Computed values

PBE predicts that O₄SiZr [No. 65] has a density of 4.815 g/cm^3, a mean nearest-neighbour (NN) spacing of 1.866 Å, a lattice parameter a of 6.413 Å, a lattice parameter b of 6.612 Å, a unit cell dimension c of 2.982 Å and a Zr-site bond length averaged over the 6 nearest neighbours of 2.086 Å. When O4SiZr (zircon, I41/amd) is measured, the density is 4.68 g/cm³ (298 K, approximate).
PBE predicts that KCrS2 [R-3m] has a density of 3.123 g/cm^3, a mean nearest-neighbour (NN) spacing of 2.623 Å, a lattice parameter a of 3.668 Å, a unit cell dimension c of 21.25 Å and a Cr-site bond length averaged over the 6 nearest neighbours of 2.455 Å. In experiments on it, a = 3.618, c = 21.16 Å (α-NaFeO2 type, hexagonal axes).
PBEsol predicts that CsPbI2Br [Pmmm] (started as P21/m) has a density of 5.097 g/cm^3, a mean nearest-neighbour (NN) spacing of 3.280 Å, a lattice parameter a of 4.543 Å, a lattice parameter b of 5.826 Å, a unit cell dimension c of 8.294 Å and a smallest separation between any lead atom and another atom of 2.913 Å.
PBE+D3(BJ) predicts that ReSTe [No. 186] has a density of 9.655 g/cm^3, a mean nearest-neighbour (NN) spacing of 2.498 Å, a lattice parameter a of 3.236 Å, a unit cell dimension c of 13.12 Å and a Re-site bond length averaged over the 6 nearest neighbours of 2.570 Å.